First-principles data

LaYAl2O6 (I-42m), -3.6% uniaxial strain along [100], other dimensions held
functional: DFT (LDA)
directionally averaged hole effective mass (harmonic mean): 0.959 mₑ